Simulation summary

crystal & case & functional & remark & E$_{vac}$ − E$_{CBM}$ [eV] \\
\hline
ZrSnS$_{2}$Se$_{2}$ & freestanding sheet & DFT-r2SCAN & - & 6.2 \\
ZrSn$_{2}$SSe$_{5}$ & freestanding sheet, at the lattice parameters of TiSn$_{2}$SSe$_{5}$ & DFT-PBE & doubtful & 5.5 \\